First-principles data

| formula | case | method | remark | barrier to jump into a neighbouring Ta vacancy [eV] |
|---|---|---|---|---|
| Ta-site Bi in amorphous Ni50Ta50 | mean value over the sites sampled | PBEsol on r2SCAN geometries | not checked against measurements; a learned potential made the glass; some hops end in hardly any well; only 2 sites gave a value; sites were chosen for an easy hop of the host's atom | 0.16 |